Computed values

ScNiSi (space group No. 189), in the unit cell of ScNiAl by HSE12s => density of states within about 0.2 eV of the Fermi level 0.291 states/eV per atom